Simulation summary

P substituting for Al at the (211) twin boundary in θ-CuAl2, one solute atom per 0.74 nm² by RPBE (remark: not checked against measurements; a lower, rearranged form isn't counted) -> Δ(2γ_int) per solute atom in the Rice-Wang model, solute in the as-cleaved position (negative = embrittling) -0.25 eV
C segregated at the Σ3 (111)[1-10] symmetric tilt grain boundary in fcc Rh, 1 solute atom per 0.75 nm² by r²SCAN (remark: only its sign was checked against measurements; the host has moments that may be an artifact) -> Rice-Wang change in work of separation per solute atom, solute at its most stable site on either fracture surface (negative if embrittling) -0.75 eV, change in ideal work of separation per area, solute in its most stable free-surface site on either side -0.16 J/m²